Within DD-PBE0 on HSE06 geometries, aluminum-site iridium in w-aluminium nitride (charge -2, spin 1, about C3v symmetry, nucleus: Al with 4 N at 1.87 to 1.90 Å, 5.16 Å from the atom with the most spin, mean of 6 alike) is found to have a quadrupole coupling eQVzz/h of ²⁷Al of 2.23 MHz and a net spin on the atom (in its Voronoi cell) of 0.001 electrons.
Within DD-PBE0 on HSE06 geometries, a pair made of aluminum-site calcium and aluminum-site silicon in alpha-aluminum(III) oxide (space group R-3c) (charge +1, spin 1/2, about C1 symmetry, nucleus: Al with 6 O at 1.85 to 1.99 Å, 1.87 Å from the atom with the most spin) is found to have a quadrupole coupling eQVzz/h of ²⁷Al of -1.36 MHz and a net spin on the atom (in its Voronoi cell) of -0.005 electrons.